Simulation summary

Within r2SCAN with HSE06 band edges, a Se-on-O substitution in monoclinic hafnium(IV) oxide (P21/c) (site 4e at 0.43 0.17 0.66) (remark: further charges may be stable) is found to have a transition level (+4/+2) above Ev of 1.46 eV, a transition level (+4/+2) below Ec of 4.23 eV, a transition level (+2/0) above Ev of 2.17 eV, a transition level (+2/0) below Ec of 3.51 eV, a transition level (0/-2) above Ev of 5.50 eV and a transition level (0/-2) below Ec of 0.18 eV.
Cd and Ge on each other's sites in Nd2CdGe2 (P4/mbm) (charge: 0) was studied in r2SCAN meta-GGA, where its energy required to interchange two atoms on nearby lattice sites equals 1.62 eV.
The (103) surface of Cu2InGaSe4 (I-42m) (ending in half a plane of Cu over Se, from the bulk band edges) was studied in HSE06 hybrid DFT, where its IP equals 5.50 eV.
TaNi2TeSe (Pnma) was studied in r2SCAN+rVV10, where its layer exfoliation energy equals 23.1 meV Å⁻², its exfoliation energy equals 52 meV atom⁻¹, its exfoliation energy from a more stable stacking equals 23.4 meV Å⁻², its N(EF) of the monolayer equals 0.48 per eV per atom and its monolayer work function equals 4.66 eV.